We ran LDA on the (0001) surface of ScZr3In3 (P63/m) (12.2 Å film) and found that its E_vac − EF is 4.2 eV.
When the (111) surface of AuAg3In8 (Pm-3m) (11.4 Å film) is calculated with r²SCAN+SOC (remark: doubtful), the E_vac − EF is 4.1 eV.
When a 2D sheet of NbPtS2Se2 (Pm) (thickness of 5 layers) is calculated with HSE06+D3(BJ) (remark: doubtful), the E_vac − EF is 5.1 eV.
We ran HSE06 on a 2D sheet of SnGeTe3 (P-31m) (thickness of 3 layers) and found that its E_vac − EF is 5.0 eV.
We ran r²SCAN+SOC on TaW2Mo(010) (Imm2) (4.5-Å-thick slab) and found that its E_vac − EF is 4.6 eV.
When a (010) film of NiCu2Al2 (about 7 Å thick ({001} on the underlying tetragonal axes), with Sn for the outermost Al) is calculated with HSE06, the E_vac − EF is 4.4 eV.
We ran SG4 on the (0001) surface of CaMg3Cu3 (P63/m) (4.2 Å film) and found that its E_vac − EF is 2.8 eV.
We ran HSEsol on Sn5Te6(110) (C2/m) (6.2-Å-thick slab) and found that its E_vac − EF is 4.7 eV.
When the (100) surface of Co2PtNi4 (Imm2) (5.1 Å film) is calculated with PBEsol, the E_vac − EF is 4.7 eV.
We ran HSE06 on the (100) surface of YMn2GeSi (I4mm) (3.9 Å film) (remark: doubtful) and found that its E_vac − EF is 3.9 eV.
When Nb4Mn5Al(110) (P4/mmm) (6.4-Å-thick slab) is calculated with r2SCAN (remark: doubtful), the E_vac − EF is 4.4 eV.
When the (10-10) surface of MgLaAu4Zn2 (R-3m) (6.4 Å film) is calculated with vdW-DF-cx, the E_vac − EF is 3.9 eV.